{"formula": "orthorhombic CsRb₃Sr₂Ca₂As₄", "sg": "Fmm2, no. 42", "xc": "DFT-PBEsol", "remark": "without LO-TO splitting", "maximum zone-center phonon frequency (no LO-TO splitting) [cm⁻¹]": 204}